DFT results

Ba2CuZnMn2F14 (C2/c) was studied in r2SCAN+U, where its Ba 5p orbital occupancy per atom equals 6.0, its barium 5p band centre (filled states only, valence band top at zero) equals -10.40 eV, its Cu 3d orbital occupancy per atom equals 9.1, its copper 3d band centre (filled states only, valence band top at zero) equals -3.31 eV, its Zn 3d orbital occupancy per atom equals 10 and its zinc 3d band centre (filled states only, valence band top at zero) equals -4.67 eV. orthorhombic ordered Cd$_{0.5}$Zn$_{0.5}$Se (Pmn2$_1$) was studied in r2SCAN+rVV10, where its energy spacing of the two uppermost valence bands equals 0.06 eV. Within DFT-r2SCAN, Sc3Zr2TaN6 (C2/m) is found to have a L* of 89, an a* (CIELAB colour) of -11, a CIELAB yellow-blue coordinate b* of 68 and a CIELAB chroma C* of 69. Within DFT-r2SCAN, Sr3Rh2O7 (Ccce) is found to have a magnetic moment on the rhodium atom of 0.52 μB. orthorhombic NiPd$_6$V$_2$ (Fmmm) was studied in DFT-r2SCAN, where its V–Pd nearest-neighbor distance equals 2.57 Å and its Ni–Pd nearest-neighbor distance equals 2.61 Å. Within DFT-r2SCAN, orthorhombic MgSi (Cmcm) is found to have an ω$_p$ of 5.82 eV, a root-mean-square Fermi velocity of 8.79 ×10⁵ m/s, a ρλ of 13.2 ×10⁻¹⁶ Ω m², a minimum plasma frequency of 5.10 eV, a maximum plasma frequency of 6.46 eV and a figure of merit ρλ along the optimal transport axis of 10.6 ×10⁻¹⁶ Ω m². Within DFT-r2SCAN, orthorhombic P$_4$Ru$_4$Zr$_3$ (Immm) is found to have an interband part of Im ε(ω) at a photon energy of 0.5 eV of 52, an interband part of Im ε(ω) at a photon energy of 0.75 eV of 28, an interband part of Im ε(ω) at a photon energy of 1 eV of 25, an interband part of Im ε(ω) at a photon energy of 1.25 eV of 27, an interband part of Im ε(ω) at a photon energy of 1.5 eV of 25 and an interband part of Im ε(ω) at a photon energy of 2 eV of 21. Within DFT-r2SCAN, AgCrS2 (R-3m) is found to have an average Bader charge of Ag of 0.35 e, an average Bader charge of Cr of 1.42 e and an average Bader charge of S of -0.88 e. GeSi3 (P-4m2) was studied in GW (G0W0 from r2SCAN), where its computed direct gap E$_g$^dir equals 1.35 eV, its Z(VBM) equals 0.78, its Z factor at the conduction band edge equals 0.79, its computed band gap with SOC equals 1.04 eV and its computed lowest direct energy gap with spin–orbit effects equals 1.31 eV. NaMoF4 (P21/c) was studied in r2SCAN+U, where its Mo 4d orbital occupancy per atom equals 3.8, its molybdenum 4d band centre (filled states only, valence band top at zero) equals -2.54 eV, its F 2p orbital occupancy per atom equals 5.7 and its fluorine 2p band centre (filled states only, valence band top at zero) equals -4.39 eV. rhombohedral Cl$_{12}$MnSc$_7$ (R$\bar{3}$) was studied in DFT-r2SCAN, where its net magnetization equals 0.050 T and its spin polarisation P(E$_F$) equals -100 %. RbTaMoO6 (Imma) was studied in DFT-r2SCAN, where its average Bader charge of Rb equals 0.93 e, its average Bader charge of Ta equals 3.06 e, its average Bader charge of Mo equals 2.94 e and its average Bader charge of O equals -1.15 e. Within r2SCAN+U, Rb3Ag2CrF9 (P-3m1) is found to have a magnetic moment per atom of 0.3 μB/atom. Within DFT-r2SCAN, orthorhombic AsNb$_2$Pd$_8$ (Immm) is found to have a resistivity–mean free path product along the worst axis of 48.6 ×10⁻¹⁶ Ω m². cubic Cs$_2$HgPo (Fm$\bar{3}$m) was studied in r2SCAN+rVV10 shifted to the HSE06 gap, where its α$_{direct}$ at λ = 589 nm equals 0.00 per μm and its ideal solar conversion efficiency of a 0.5 micron thick PV cell without phonon-assisted absorption equals 11.6 %. Measurements on PdS2 (Pbca) find a density of 4.91 g/cm³. orthorhombic palladium disulfide was studied in r2SCAN+rVV10, where its shear modulus of elasticity equals 26.9 GPa, its Young modulus equals 69.0 GPa, its Poisson ratio (ν) equals 0.28, its D$_{calc}$ equals 4.95 g/cm3, its incompressibility K equals 35.6 GPa and its universal elastic anisotropy (A$_U$) equals 13. triclinic Er$_4$O$_{26}$S$_4$Te$_4$ (P$\bar{1}$) was studied in DFT-r2SCAN (remark: 4f levels left out), where its hydrostatic pressure coefficient of the energy gap equals -115 meV/GPa, its computed V(dE_g/dV) equals 2.72 eV, its computed direct band gap deformation potential ∂E$_g$,dir/∂ln V equals 2.69 eV and its incompressibility K equals 23.5 GPa. trigonal As$_2$C$_2$HfTa$_3$ (P3m1) was studied in DFT-r2SCAN, where its stiffness matrix element C$_{11}$ equals 363 GPa, its stiffness matrix element C$_{12}$ equals 118 GPa, its stiffness matrix element C$_{13}$ equals 157 GPa, its stiffness matrix element C$_{33}$ equals 397 GPa, its stiffness matrix element C$_{44}$ equals 182 GPa and its stiffness matrix element C$_{14}$ equals -3.2 GPa. Within DFT-r2SCAN, rhombohedral Au$_4$Y$_3$ (R$\bar{3}$) is found to have a formation energy from the elements of -0.9 eV atom⁻¹. Within r2SCAN+rVV10, monoclinic MoS$_6$Ta$_2$ (C2/m) is found to have an interband part of Im ε(ω) at a photon energy of 0.5 eV of 9.9, an interband part of Im ε(ω) at a photon energy of 0.75 eV of 5.7, an interband part of Im ε(ω) at a photon energy of 1 eV of 6.9, an interband part of Im ε(ω) at a photon energy of 1.25 eV of 6.8, an interband part of Im ε(ω) at a photon energy of 1.5 eV of 6.3 and an interband part of Im ε(ω) at a photon energy of 2 eV of 8.4. Within DFT-HSE06, tetragonal CuO$_6$Ru$_2$ (P4$_2$/mnm) is found to have a computed energy band gap of 0.9 eV. Within DFT-r2SCAN, monoclinic La$_3$Mg$_2$Y (P2/m) is found to have a La–Mg nearest-neighbor distance of 3.41 Å and a NN Y–Y separation of 3.62 Å. Within DFT-HSE06, orthorhombic Cs$_2$S (dicesium sulfide) (Pnma) is found to have a computed direct gap E$_g$^dir of 3.30 eV and a computed band gap with SOC of 3.26 eV. 119Sn Mössbauer spectroscopy of monoclinic Pt$_2$Sn$_4$Sr$_3$ (C2/m) was studied in DFT-r2SCAN, where its average Mössbauer isomer shift (IS) referenced to CaSnO$_3$ or SnO$_2$ equals 2.01 mm/s.